[DFT-r2SCAN] MoNb2 [I4/mmm, #139], (102) facet: specific surface energy = 2.7 J/m²
[the study of a defect (r²SCAN, against HSE06's band edges)] GeSi7 [P-43m, #215], interstitial iron atom (Fe_{i}): defect formation energy (DFE) with EF at the center of the band gap, under defect-favoring growth conditions = 2.47 eV, energy to form the interstitial from its elemental reservoir at a mid-gap Fermi level = 1.62 eV
[DFT-PBEsol] Sc2BiSe [R-3m]: magnetic moment = 0.0 μ_B/atom
[DFT-r2SCAN] OY6 [Pnma, #62]: magnetic moment = 0.0 μ_B/atom
[DFT-r2SCAN] Ag18Bi5Se18W [P1, #1]: largest atomic magnetic moment = 1.60 Bohr magnetons, net magnetization = 0.00 T, lowest energy among non-FM spin configurations, referenced to FM = -21 meV per magnetic atom
[DFT-r2SCAN] Hg4SeS3 [P3121], neutral Hg vacancy: change in net spin moment caused by a single vacancy = 0.00 Bohr magnetons
[DFT-HSE06] BrHHgS [P63mc, #186]: theoretical VBM–CBM gap = 2.1 eV
[DFT-r2SCAN] C24Mo8NTi24 [Pmm2, #25], without spin polarization: density ρ = 5.83 g/cc, E_coh per atom = 6.84 eV per atom, electronic DOS g(EF) = 0.349 per eV per atom
[the study of adsorption in HSE06+D4 (starting from r²SCAN's structures)] Ga3Pt5 [Cmmm, #65], (221) facet: E_ads of CO (HSE06+D4) = -1.75 eV
[DFT-HSE06] NbMo2O6 [P42/mnm]: theoretical VBM–CBM gap = 0.7 eV
[DFT-PBEsol] Cu2Ni [P-3m1, #164]: cell volume per atom = 11 A^3/atom
[DFT-r2SCAN] BiMn2O6 [P-31m, #162]: density ρ = 6.88 g/cc